{"compound": "TlMgLi2", "space_group": "Fm-3m", "system": "(110) slab, 9.4 Å film", "method": "PW91", "remark": "doubtful: it includes the strain energy of another functional's geometry", "surface energy [J m⁻²]": 0.55}
{"compound": "KVSe2", "space_group": "C2/c", "system": "(001) surface, 10.4 Å film", "method": "DFT-PBE", "remark": "doubtful: it includes the strain energy of another functional's geometry", "surface energy [J m⁻²]": 0.68}